Computed values

Formula  Space group  Case  Method  Remark  Result
NbLuO₄  I4₁/amd, tetragonal  -  MACE-MPA-0 (machine-learned potential)  -  mean atomic volume 14.4 Å3/atom
(100) MgBa₂As₂ surface  Cmc2₁, orthorhombic  4.5 Å thick layer  SCAN+rVV10  -  electron affinity 1.33 eV
TaCu₂KSe₄  Pm, monoclinic  neutral Ta-on-Cu antisite defect (site 2 of 2), 32-atom host supercell, chemical potentials taken from the elemental phases  hybrid DFT (HSE06)  doubtful: it includes the strain energy of another functional's geometry  E_f 1.35 eV
MnK₂F₆  Fm3̄m, cubic  Cs dopant on a K site, sublattice concentration 1/8  GW (G0W0@HSE06)  -  theoretical max. energy gap near E_F 8.400 eV; theoretical gap between the highest occupied and lowest unoccupied levels 8.400 eV
Cu₄AgU  F4̄3m, cubic  Ta dopant on a U site, sublattice concentration 1/4  SevenNet-l3i5 (machine-learned potential)  not the ground state  ΔE_sub 0.29 eV
RhWNb₁₄  Cmmm, orthorhombic  neutral Nb-site vacancy (site 4 of 6), 32-atom host supercell, chemical potentials taken from the elemental phases  MACE-MPA-0 (machine-learned potential)  -  E_f 2.91 eV
Nb₄Ga₂AlScO₁₆  P1, triclinic  -  DFT (r2SCAN)  -  E_form -2.93 eV atom⁻¹
(0001) CuAg₈ surface  R3̄, rhombohedral  13.8 Å thick layer  DFT (r2SCAN)  -  mean nearest-neighbour (NN) spacing 2.819 angstrom; film thickness measured between the outermost atomic centers 11.57 angstrom; smallest interatomic separation 2.811 angstrom